First-principles data

CdCu2GeSe3S [Cm] / GGA-PBEsol / energy of mixing from Cu2CdGeSe4 and Cu2CdGeS4 in the I-42m structure 2.403 meV/atom
CdCu2GeSe2S2 [Fmm2] / LDA (VWN) (remark: doubtful: it includes the strain energy of another functional's geometry) / energy of mixing from Cu2CdGeSe4 and Cu2CdGeS4 in the I-42m structure 6.830 meV/atom